First-principles data

Formula, Symmetry, Case, Theory, Remark, Result
Al5CuNi, "R3m, no. 160", "zinc substituting for aluminum (Zn_Al) (site 3 of 5), 1/20 substitution", r²SCAN+SOC, doubtful: it includes the strain energy of another functional's geometry, substitution energy E_sub 0.16 eV
GaP, -, "slab cut parallel to the (110) plane, thickness ≈ 12 Å, Sb substituted for the outermost P", PBEsol, -, calculated Eg 0.19 eV